Simulation summary

| Formula | Space group | Case | Functional | Result |
|---|---|---|---|---|
| CdPO2F | P21/m | - | vdW-DF2 | volume per atom 15.5 A^3/atom |
| Pt5CuP | #123 | -0.75% (001) biaxial strain | PBEsol | DOS within ~0.2 eV of EF 0.744 states/eV per atom; strain energy per atom 1.727 meV per atom; average in-plane stress (tensile positive) -2.688 GPa |